With r2SCAN meta-GGA, we obtain for YCu4Zn2 (space group I4/mmm) a N(E) within ~0.2 eV of EF of 0.452 states/eV per atom.
Calculations on SbSeO (space group #5) with HLE17 yield a reciprocal of the direction-averaged inverse hole effective mass of 0.886 m_e.